Calculated properties

clean (100) surface of TiN, reaction Mo(PhEt)2 → Mo(PhEt)* + PhEt* (Mo(PhEt)2 = bis(ethylbenzene)molybdenum) at a full inhibitor layer of bis(dimethylamino)dimethylsilane (bound by SiMe2(NMe2)2 → SiC4H12N* + C2H6N*; 1.1 per nm²), less one molecule per cell,, 1.78 nm² supercell, gas pressure 10 Pa | transition-state theory on r2SCAN+rVV10 (remark: not checked against measurements; a structure isn't fully relaxed; from a constrained structure, not a true saddle; with estimated vibrations) | log10 of the reaction probability per impingement at T = 250 °C: 0.0